Computed values

With r2SCAN shifted to the HSE06 gap, we obtain for monoclinic Na2CdSnO4 (No. 10) a n (λ = 589 nm, E nearly ⊥ ab) of 1.85, a refractive index along the b axis at 589 nm of 1.93 and a n (λ = 589 nm, E at 5° to a) of 1.94.